3C-SiC, Au_{Si} center, lowest-energy configuration for each charge state by DFT-r2SCAN (remark: the spin is unsure; not checked against measurements) => isotropic principal value of the elastic dipole (positive if it expands the crystal) (charge 0) 12.4 eV